Computed values

- Ba₂Ag₃GaAl₄ (No. 115): OFR2 energy of formation -0.3 eV/atom